Calculated properties

Formula	Symmetry	Case	Method	Calculated E_gap [eV]
Mn2CrCGe	I4/mcm	(100) surface, 5.2 Å film	HSE03	0.00